Task: estimate the DFT-r2SCAN result for tetragonal FeNi2Ge (P4/mmm).
Answer: magnetic moment 0.00 μB per atom

Task: estimate the r²SCAN+rVV10 result for Na2CeScSe4 (P2/m).
Answer: magnetic moment 0.12 μB per atom

Q: What does r²SCAN+U give for orthorhombic PuNp2O6 (Immm)?
A: The magnetic moment is 0.00 μB per atom.

Q: What does DFT-r2SCAN give for tetragonal AlNi6Cr (P4/mmm)?
A: The magnetic moment is 0.17 μB per atom.

Q: What does r²SCAN+U+rVV10 give for tetragonal Cr3K4Cl10 (I4/mmm)?
A: The magnetic moment is 0.71 μB per atom.

Q: What does r²SCAN+U give for triclinic Mn3La4LiO12 (P-1)?
A: The magnetic moment is 0.50 μB per atom.

Q: What does r²SCAN+U+rVV10 give for K3InV2Cl9 (P-3m1)?
A: The magnetic moment is 0.00 μB per atom.

Q: What does r²SCAN+rVV10 give for triclinic C20H22CuO4 (P-1)?
A: The magnetic moment is 0.02 μB per atom.